Simulation summary

crystal  system  theory  remark  result
a-InGaZnO4 cooled at a rate of 3 × 10¹² K/s  O atom (neighbours Zn at 2.14 Å (which has 4 O), In at 2.28 Å (6 O), In at 2.30 Å (6 O), In at 2.33 Å (6 O), In at 2.42 Å (6 O)), defect-free, melt-quenched sample 4  LAK ΔSCF on r2SCAN geometries  not checked against measurements; a learned potential made the glass  ΔEB(O 1s) with respect to the pristine-film O average -0.37 eV
amorphous SiO2 with 2.1 OSiMe3 and 2.1 OH per nm²  O atom (in CH2O2; bonded to H and C; donating an H bond to O) of reacted HCOOH (turned into C2H5O2 (with CH3 from the slab, on Si)), coverage 0.69 per nm²  PBEsol ΔSCF on r2SCAN+rVV10 geometries  not checked against measurements; one small patch, and a learned potential made the glass; the surface is metastable, as it has a lower form; other products may be lower  XPS chemical shift of O 1s vs. O bonded to H and C in the free HCOOH molecule -3.39 eV